Computed values

the aqueous cleavage of the Si-Sb bond of SiF3-SbH2 (a cluster model of antimony-doped silicon) by HF (3 further explicit waters, etchant at 1 mol/L, associative path) was studied in ωB97M-V/SMD//B3LYP-D4 (remark: this method missed its lab check), where its ΔG‡ at 25 °C (maximum rise in G from the reactants or any prior minimum) equals 63.4 kJ mol⁻¹, its log10 of the reaction rate per bond in 1/s from the Eyring equation at 25 °C with 1 M etchant equals 1.7 and its base-10 logarithm of the second-order rate constant per bond in L/(mol·s) from the Eyring equation at 25 °C and infinite dilution equals 1.7.
Within r²SCAN+rVV10, Sr-site-substituted SrTiO₃ in the perovskite structure (4 Pb per 8 f.u.) (one quasi-random cell, stress-free, space group P42mc, pseudocubic axes a ≤ b ≤ c) (remark: this method missed its lab check; the cell is polar, so this may be a frozen ferroelectric's response; omits the quantum motion that keeps real SrTiO3 non-polar) is found to have a polar soft-mode frequency ωSM along a of 65 cm⁻¹, a soft-mode frequency (E ∥ b) of 65 cm⁻¹, a frequency of the soft mode polarized along c of 103 cm⁻¹, a soft-mode fraction of the ionic dielectric tensor component ε_ion,aa of 0.16, a soft-mode dielectric strength normalised to the sum over all polar phonons (E ∥ b) of 0.16 and a soft-mode dielectric strength normalised to the sum over all polar phonons (E ∥ c) of 0.14.
the reaction Ir(C2H4)2(acac)* → Ir(CH3C(O)CC(CH3)O)(C2H4)2* + H* on Ir(211) precovered with 6.6 CH3 per nm² (1.82 nm² cell, acac: acetylacetonate) was studied in r²SCAN+rVV10//rev-vdW-DF2 (remark: the same calculation in rev-vdW-DF2 missed its lab check on clean surfaces' barriers; the barrier may be far too high, as the path may not begin at the reactant's lowest pose; DFT didn't follow the whole path; it binds differently on the clean surface), where its change in transition-state energy from the clean surface, with both energies relative to the gas equals 3.32 eV.
Within B2GP-PLYP-D3(BJ)//ωB97X-D3(BJ), the gas-phase dissociation CoEt(CO)4 → CoEt(CO)3 + CO (remark: not checked against measurements) is found to have a bond dissociation energy D_0 of 1.14 eV.
Within r2SCAN meta-GGA, the (100) surface of ZnCu [Pm3̄m, #221] (17.5 Å slab, relaxed in the 1×1 cell, cut between atomic planes 1.46 Å apart, with Zn outermost on one side and Cu on the other, on the side cut with Zn outermost, for the Cu atom 1.37 Å below the outermost atom) is found to have an outward displacement from the ideal bulk position of 0.03 angstrom, a magnitude of the lateral shift from the unrelaxed bulk position of 0.00 angstrom, a Bader charge of -0.24 e and a shortest copper-zinc distance of 2.477 angstrom.
the splitting of SiH₂CH₂CHCH₂* into CH₂CHCH₂* and SiH₂* on the (010) face of NiSi terminated by nickel and silicon (b the shortest axis, c the longest) was studied in harmonic transition-state theory on optB88-vdW//rev-vdW-DF2 (remark: the same calculation in rev-vdW-DF2 missed its lab check on barriers), where its log10(kf/s⁻¹) at 200 °C equals 2.9, its log10(kf/s⁻¹) at 300 °C equals 4.7, its log10(kf/s⁻¹) at 400 °C equals 6.0 and its log10 of the reverse rate constant in s⁻¹ at 300 °C, per site at unit coverages equals 4.3.
Within r2SCAN meta-GGA, an additional atom of manganese in HfB₂ [P6/mmm, #191] (having taken the site of one B, which it pushed off) is found to have a local magnetic moment on Mn of 1.79 Bohr magnetons, a relaxation volume ΔV_rel of 24.2 Å3 and a shortest manganese-boron distance of 1.90 angstrom.
Within r²SCAN on HSE06 geometries, the complex formed by Zr incorporated on the Hf sublattice and a Cu interstitial in monoclinic HfO₂ [P2₁/c, #14] (charge 0, spin 1/2, about C1 symmetry, nucleus: Zr with 7 O at 2.10 to 2.32 Å and 1 Cu at 2.55 Å, part of the defect and with the most spin) (remark: hardly checked against measurements for such a metal; this charge is never the stable one; much of the isotropic part may be the PAW potential's error; the isotropic part is numerically unsure by about 3 MHz; the orbital term is left out, and may be large; the isotropic part lacks core polarization; in a test radical the isotropic part was over 25% off the all-electron value) is found to have an isotropic hyperfine parameter a for zirconium-91 of -5.24 MHz.
Within r²SCAN+rVV10, the etch step (*Si)2(*SiH)SiH + OH(g) → (*Si)2(*SiH)Si• + H2O(g) (OH• taking H) on H-terminated Si(100)-(2×1) (one H per dimer atom) (1.18 nm² cell) is found to have a change in perpendicular dipole moment per cell from the starting surface to the end of the step (positive towards the vacuum, any evolved gas removed) of -0.01 e Å.
the formation of Al(CH₃)₂* and H* from AlH(CH₃)₂* on the Al/Sc-terminated Al₃Sc(111) slab with I preadsorbed at an areal density of 5.2 nm⁻² (1.16 nm² cell) was studied in r²SCAN+rVV10//rev-vdW-DF2 (remark: the same calculation in rev-vdW-DF2 missed its lab check on clean surfaces' barriers; it binds differently on the clean surface), where its change in transition-state energy from the clean surface, with both energies relative to the gas equals 0.59 eV.
Sn incorporated on the Sb sublattice in BiSbTe₃ [P2/m, #10] (an ordered alloy) was studied in DD-RSH-CAM (remark: this method missed its lab check), where its maximum stable charge state equals 0.00 e and its lowest thermodynamically stable charge state equals -1 e.
Within r2SCAN meta-GGA, an ordered alloy formed by replacing 1 out of every 16 Cu atoms with Al in Cu [Fm3̄m, #225] (neutral Cu15Al cell of symmetry Im-3m) is found to have a lattice constant a_avg expressed for the parent unit cell of 3.590 angstrom.
The band of the Al-O stretch of OH bonded to two Al (one mode per cell) at the reacting site after the step O-H* + RuCp2 → O-Ru(C5H5)* + CpH on hydroxylated α-Al2O3(0001), with 15.3 bridging OH per nm² (1.4 nm² cell) was studied in rev-vdW-DF2 (remark: such values missed their lab check in r2SCAN+rVV10; the product may have lower forms; less sure, as it couples to atoms that were held), where its ω_harm equals 616 cm⁻¹.
The band of the umbrella of CH3 bonded to C (mixed with the antisymmetric deformation of CH3 bonded to C; the higher in wavenumber of 2 such; one mode per cell) at the reacting site before the step Et* + H* → C2H6 (earlier: C2H6 dissociates at a bond to H) on adsorbate-free Mo(110) (1.1 nm² cell) was studied in GGA-PBEsol (remark: not checked against measurements), where its infrared intensity I⊥ (per cell, field perpendicular to the surface plane) equals 2.8 km/mol.
Si-terminated ZrSi₂(021) with subsurface interstitial H (axes c < a < b, the most weakly bound atom of an adsorbed layer of 9.8 H atoms/nm² (6 per cell), with the others left on the surface, most stable site 2.58 to 5.16 Å deep) was studied in rev-vdW-DF2 (remark: this method missed its lab check on pure metals), where its ΔE relative to on-surface H equals 1.00 eV.
A Ga atom (bonded to 5 O; 3.66 Å from the defect) at an O vacancy holding one H (charge +1; as H on metal; the missing O was bonded to 3 Ga; nearest metals Ga at 2.0 Å, Ga at 2.0 Å, Ga at 2.2 Å, Ga at 3.1 Å and Ga at 3.3 Å) in amorphous Ga2O3 was studied in HSE06 on r²SCAN geometries (remark: such values missed their lab check; a learned potential made the glass; the sign means little, as η is near 1), where its ⁷¹Ga QCC (C_Q) equals 19.1 MHz.
Zr incorporated on the Y sublattice in cubic Y₂O₃ [Ia3̄, #206] (on the Y site with 6 O neighbours at a mean 2.28 Å, net spin 0 μB at charge +1 and 1 μB at charge 0, in a metastable form at charge +1) was studied in HISS + one-dimensional multiphonon theory with HSE06 coupling (remark: from an extrapolated curve; near or past the s-wave limit, so it only shows fast capture; such values missed their lab check badly, and real capture can be far faster), where its direct multiphonon electron capture cross-section at room temperature, charge state +1 equals 5.3e-14 cm².
A surface Zr atom (bonded to 6 O, and to Cl of the adsorbate; 1.7 Å below the adsorbate-free surface's top heavy atom) beside reacted HfCp2Cl2 (split into C10H10ClHf (on O) and Cl (on Zr)) on hydroxylated monoclinic ZrO₂(1̄11) surface (4.5 bridging OH/nm²) (coverage 0.75 per nm²) was studied in HSE06 ΔSCF on r²SCAN+rVV10 geometries (remark: its lab check passed, but had no case like this; its calibration, in a metal, may not carry over; other products may be lower; less sure for a transition metal in a compound), where its Zr 3d5/2 core-level binding energy (CLBE, from the surface's pre-adsorption vacuum level, aligned to one measured peak) equals 186.23 eV.
Within r2SCAN meta-GGA, an O atom (bonded to 2 In and 1 Ga; to 2 In and 2 Ga without the defect; 3.67 Å from the defect) at interstitial H (charge +1; as a hydroxyl; nearest metals Ga at 2.3 Å, Zn at 2.5 Å, Ga at 2.7 Å, In at 2.7 Å and Ga at 3.0 Å) in amorphous indium gallium zinc oxide with an atomic ratio of In:Ga:Zn = 3:2:1 (remark: not checked against measurements; a learned potential made the glass; without the cell's charged background, about 0.2 eV higher per unit of positive charge; with the core hole its sign may differ) is found to have an initial-state contribution to the O 1s binding energy shift from the average over O atoms in the defect-free film of -0.10 eV and a defect-induced initial-state shift in the O 1s binding energy of the same atom of 0.05 eV.
Within GGA-PBEsol, the band of the antisymmetric W-F stretch of F bonded to W (mixed with the W-O stretch of OH bonded to Ga and W; the lower in wavenumber of 2 such; one mode per cell) at the reacting site after the step O-WF5* + H2O → O-WF4(OH)* + HF (earlier: WF6 binds at O-H and loses F as HF) on a-InGaZnO₄ (6.9 OH/nm²) (1.2 nm² cell) (remark: not checked against measurements; one small patch, and a learned potential made the glass; the product may have lower forms; rough, from few k-points) is found to have an IR band intensity per simulation cell (sum over both field directions parallel to the surface) of 4.9 km/mol.
A surface Pd atom (bonded to H and 9 Pd; level with the adsorbate-free surface's top heavy atom; one of 3 alike) beside the adsorbed product of the step NH3 → NH2* + H* (NH3 dissociates at a bond to H) on bare Pd(111) (coverage 0.95 per nm²) was studied in RPBE ΔSCF on r²SCAN+rVV10 geometries (remark: the product may have lower forms), where its EB(Pd 3d5/2) (EF = 0, calibrated to one experimental line) equals 335.02 eV and its Pd 3d5/2 BE shift from the substrate signal equals -0.06 eV.
The band of the O-H stretch of OH bonded to Si (one mode per cell) at the reacting site before the step O-SiH2I* + H2O → O-SiH2(OH)* + HI (earlier: SiH2I2 binds at O-H and loses I as HI) on α-cristobalite SiO2(101) with 4.9 single silanols per nm² (1.6 nm² cell) was studied in GGA-PBEsol (remark: not checked against measurements), where its infrared intensity I⊥ (per cell, field perpendicular to the surface plane) equals 37 km/mol.
the conversion of adsorbed (CH₃)₃CNH₂ to adsorbed CH₃C(CH₂)(CH₃)NH₂ plus adsorbed hydrogen on Ru(0001) covered beforehand by 1.3 COD per nm² (1.59 nm² cell, cod: 1,5-cyclooctadiene) was studied in harmonic transition-state theory on r²SCAN+rVV10//rev-vdW-DF2 (remark: the same calculation in rev-vdW-DF2 missed its lab check on clean surfaces' barriers; may be too fast, as any rise to the separated fragments isn't counted), where its log10(kf/s⁻¹) at 200 °C equals 6.5, its log10(kf/s⁻¹) at 300 °C equals 7.6 and its log10(kf/s⁻¹) at 400 °C equals 8.3.
gaseous CoCp(chd)⁻ (doublet, anion of: (1,3-cyclohexadiene)(cyclopentadienyl)cobalt) was studied in PBE0-D3(BJ)//ωB97X-D3(BJ), where its relative electronic energy of the quartet state (doublet = 0) equals 0.21 eV.